ordered Ge0.5Si2.5N4 (space group Pm) by LAK => calculated energy gap 5.14 eV
ordered CdSe0.5Te0.5 (space group P3m1) by DFT-PBE => calculated energy gap 0.25 eV
cubic CsSnBr3 (space group Pm-3m) by DFT-HSE06 => calculated energy gap 0.92 eV
HfPbO2S (space group P4/mmm), pressurized to 3 GPa by DFT-HSE06 => calculated energy gap 1.90 eV
Os2P2NCl (space group Pc), -2.25% axial strain in the [010] direction by DFT (LDA) => calculated energy gap 0.15 eV
Ta6CN2 (space group P-31m), ordered P-31m structure with 67% unlike-atom pairs by DFT-r2SCAN => calculated energy gap 0.00 eV
AgCaPO4 (space group Cmcm) by HSE06@PBE => calculated energy gap 3.74 eV
Pb2CaI6 (space group P3m1) by r2SCAN+D3(BJ) => calculated energy gap 2.74 eV
TaCrS2Se2 (space group P3m1), +1.5% biaxial strain parallel to (0001), zero out-of-plane strain by DFT (LDA) => calculated energy gap 0.00 eV
Bi2Pb2Se5 (space group P-3m1), +2% biaxial strain parallel to (0001) by LDA (VWN) => calculated energy gap 0.21 eV
HfZrO4 (space group P-4m2) by GW (G0W0 from PBE) => calculated energy gap 5.83 eV
In4AlBN6 (space group P3m1), at 12 GPa by HSE06@PBE => calculated energy gap 1.20 eV